[DD-r²SCAN] hexagonal lanthana (P-3m1), oxygen self-interstitial (O_i), net spin 1 μB at charge -1 and 0 μB at charge -2 (remark: one charge is never the lowest (negative U); the host also self-traps holes; such values missed their lab check): photon energy of vertical emission on hole capture at charge -2, if radiative = 0.90 eV, E_opt (vertical), hole photoionization to the valence band from charge -1 = 3.57 eV